Within r2SCAN with HSE06 band edges, a native O interstitial in BaGeSi$_{3}$O$_{9}$ (P$\bar{6}$c2, #188) (at the chemical potential limit most favorable to the defect) (remark: further charges may be stable) is found to have a charge-state 0 formation energy (E$_{F}$ at the VB maximum) of 3.56 eV, a charge-state -1 formation energy (E$_{F}$ at the VB maximum) of 6.08 eV and a charge-state -2 formation energy (E$_{F}$ at the VB maximum) of 8.87 eV.